{"compound": "YTi2N3", "space_group": "I4/mmm", "system": "at 3 GPa", "method": "revTPSS", "volume [Å³ per atom]": 11.1}
{"compound": "RuNi₂Al₂Ge", "space_group": "I4/mmm, no. 139", "method": "r²SCAN", "remark": "doubtful: the cell and its end members may not have kept one structure", "energy of mixing from RuNi2Al3 and RuNi2Ge3 in the P4/mmm structure [meV/atom]": -15.31}
{"compound": "Co₂AlGe", "space_group": "P4/mmm, no. 123", "method": "HSE06", "transverse speed of sound in a polycrystal [km/s]": 3.360, "elastic Debye temperature [K]": 493.4}
{"compound": "Cd₄SnS₅", "space_group": "I4/mmm, no. 139", "system": "at 2 GPa", "method": "r²SCAN", "computed band gap [eV]": 0.00}
{"compound": "TaNi", "space_group": "P4/nmm, no. 129", "method": "r²SCAN", "lowest optical phonon at the zone centre (negative if imaginary) [cm⁻¹]": 142.0}
{"compound": "MgZr₂Ge", "space_group": "P4/mmm, no. 123", "method": "HSE06", "elastic Debye temperature [K]": 352.7}
{"compound": "LaPd₂Ag₃", "space_group": "P6/mmm, no. 191", "method": "r²SCAN", "density of states within about 0.2 eV of the Fermi level [states/eV per atom]": 0.302, "Drude plasma energy (mean over directions) [eV]": 3.797, "Drude plasma energy (in the basal plane) [eV]": 3.218, "Drude plasma energy (along c) [eV]": 4.748, "resistivity times mean free path, ρλ (mean over directions) [10⁻¹⁶ Ω m²]": 23.75, "resistivity times mean free path, ρλ (in the basal plane) [10⁻¹⁶ Ω m²]": 30.23}
{"compound": "Cs2Li4Br5Cl", "space_group": "I-42m", "method": "HSE06", "computed band gap [eV]": 5.82}
{"compound": "Mg₃Au₂Ag₃", "space_group": "P6̄2m, no. 189", "method": "AM05", "density of states within about 0.2 eV of the Fermi level [states/eV per atom]": 0.293}
{"compound": "NbIrPb", "space_group": "F4̄3m, no. 216", "method": "optB88-vdW", "bulk modulus [GPa]": 154}
{"compound": "HfGaZn", "space_group": "Imma, no. 74", "system": "same cell size and shape as HfGaAl", "method": "r2SCAN+SOC", "density of states within about 0.2 eV of the Fermi level [states/eV per atom]": 0.511}
{"compound": "BaLaZnNbO₆", "space_group": "P1, no. 1", "method": "HSE06", "remark": "without LO-TO splitting", "highest zone-center phonon frequency [cm⁻¹]": 770}